Ca3IrAl3Si2 (P-62m), (10-10) surface, slab thickness = 5.9 Å | rev-vdW-DF2 | work function 3.3 eV
Pd4AuSn (C2/m), (110) surface, slab thickness = 14.2 Å | r2SCAN+D3(BJ)-ATM | work function 4.7 eV
Zr2Ni4ZnAl (P-3m1), (11-20) surface, slab thickness = 10.1 Å | r2SCAN-L | work function 4.3 eV
TaCrAlC, (10-10) film, roughly 8 angstroms thick, using the ordered phase's crystallographic axes, outermost aluminum atoms replaced by silicon | HISS (remark: doubtful) | work function 4.4 eV
Sc5Al3 (P4/mmm), (110) surface, slab thickness = 11.0 Å | HSE06 | work function 3.3 eV
YScPd (Pnma), (001) surface, slab thickness = 8.3 Å | HSE06 | work function 2.8 eV
Pt2NiAg, (11-20) film, ~8 Å thick | PBEsol | work function 4.9 eV
Au5Cu (Cmmm), (010) surface, slab thickness = 12.2 Å | PBEsol | work function 5.0 eV